Simulation summary

| crystal | case | method | remark | result |
|---|---|---|---|---|
| Mg-on-Hf substitutional defect near the amorphous HfO$_{2}$/amorphous SiO$_{2}$ heterointerface | 0.2 Å from interface 2 in a-SiO$_{2}$, coordinated by 7 O | TASK | one site in one model; a metastable level in HSE06; not converged with the cell's size; the same calculation in HSE06 missed its lab check | (-1/-2) charge transition level above the a-HfO$_{2}$ VBM 0.33 eV |
| O_i near the a-HfO$_{2}$/a-Al$_{2}$O$_{3}$ interface | interface 2, depth 4.4 Å into a-HfO$_{2}$, CN(Hf) = 1 and CN(O) = 2 for charge +2, CN(Hf) = 3 for charge -2 | HISS | one site in one model; a metastable level in HSE06; not converged with the cell's size; the same calculation in HSE06 missed its lab check | (0/-1) charge transition level above the a-HfO$_{2}$ VBM 2.42 eV; (-1/-2) charge transition level above the a-HfO$_{2}$ VBM 1.07 eV |